{"compound": "BaCuCrAs₂", "space_group": "I-4m2", "method": "PBEsol+DMFT", "largest lasting moment of a d shell in the paramagnet [μB]": 2.964, "largest instantaneous moment of a d shell [μB]": 3.374}
{"compound": "Mn₃Ni", "space_group": "I4/mmm", "method": "PBEsol+DMFT", "largest lasting moment of a d shell in the paramagnet [μB]": 1.065, "largest instantaneous moment of a d shell [μB]": 2.315}
{"compound": "BaLaNi₂As₂", "space_group": "P-3m1", "system": "(11-20) facet, 4.1 Å film", "method": "PBEsol+DMFT", "largest lasting moment of a d shell in the paramagnet [μB]": 0.246, "largest instantaneous moment of a d shell [μB]": 0.978, "mass enhancement of the quasiparticles": 1.520}
{"compound": "CrAl₄", "system": "film with its surfaces parallel to the (101) planes, about 12 Å thick ({215} on the underlying tetragonal axes), with Ga for the outermost Al", "method": "PBEsol+DMFT", "largest lasting moment of a d shell in the paramagnet [μB]": 2.672, "largest instantaneous moment of a d shell [μB]": 3.161}
{"compound": "VCoAs", "space_group": "Pnma", "system": "(001) facet, 13.7 Å film", "method": "PBEsol+DMFT", "largest lasting moment of a d shell in the paramagnet [μB]": 1.348, "largest instantaneous moment of a d shell [μB]": 2.317, "mass enhancement of the quasiparticles": 1.877}
{"compound": "ScCoPdAl", "space_group": "F-43m", "method": "PBEsol+DMFT", "largest lasting moment of a d shell in the paramagnet [μB]": 0.585, "largest instantaneous moment of a d shell [μB]": 1.495}
{"compound": "WRh₂Cu", "system": "film with its surfaces parallel to the (100) planes, about 8 Å thick ({110} on the underlying tetragonal axes), with Co for the outermost Cu", "method": "PBEsol+DMFT", "largest lasting moment of a d shell in the paramagnet [μB]": 1.096, "largest instantaneous moment of a d shell [μB]": 1.716, "mass enhancement of the quasiparticles": 1.780}
{"compound": "vanadium monoselenide", "space_group": "P6₃/mmc", "method": "PBEsol+DMFT", "remark": "not the ground state", "largest lasting moment of a d shell in the paramagnet [μB]": 2.947, "largest instantaneous moment of a d shell [μB]": 3.097}
{"compound": "MnSn₄Te₂Se₃", "space_group": "Cm", "method": "PBEsol+DMFT", "largest lasting moment of a d shell in the paramagnet [μB]": 4.816, "largest instantaneous moment of a d shell [μB]": 4.836}
{"compound": "Ba₃Cr₂S₆", "space_group": "R-3c", "method": "PBEsol+DMFT", "remark": "not the ground state", "largest lasting moment of a d shell in the paramagnet [μB]": 3.173, "largest instantaneous moment of a d shell [μB]": 3.376}
{"compound": "Ru₂CoNi", "space_group": "R-3m", "system": "(11-20) facet, 3.9 Å film", "method": "PBEsol+DMFT", "largest lasting moment of a d shell in the paramagnet [μB]": 1.000, "largest instantaneous moment of a d shell [μB]": 1.725, "mass enhancement of the quasiparticles": 2.047}
{"compound": "CoPtPdNi", "space_group": "I-4m2", "method": "PBEsol+DMFT", "largest lasting moment of a d shell in the paramagnet [μB]": 1.699, "largest instantaneous moment of a d shell [μB]": 1.944}
{"compound": "MnBiO₄", "space_group": "Cmmm", "system": "(010) facet, 13.5 Å film", "method": "PBEsol+DMFT", "largest lasting moment of a d shell in the paramagnet [μB]": 3.048, "largest instantaneous moment of a d shell [μB]": 3.216}
{"compound": "pseudobrookite-type aluminum titanate", "method": "PBEsol+DMFT", "largest lasting moment of a d shell in the paramagnet [μB]": 0.045, "largest instantaneous moment of a d shell [μB]": 1.172}
{"compound": "CoNi₃", "space_group": "R-3m", "method": "PBEsol+DMFT", "largest lasting moment of a d shell in the paramagnet [μB]": 0.983, "largest instantaneous moment of a d shell [μB]": 1.672, "mass enhancement of the quasiparticles": 2.325}
{"compound": "dinickel boride", "space_group": "I4/mcm", "system": "Fe incorporated on the Ni sublattice (FeNi), 1 in 16", "method": "PBEsol+DMFT", "largest lasting moment of a d shell in the paramagnet [μB]": 1.352, "largest instantaneous moment of a d shell [μB]": 2.110}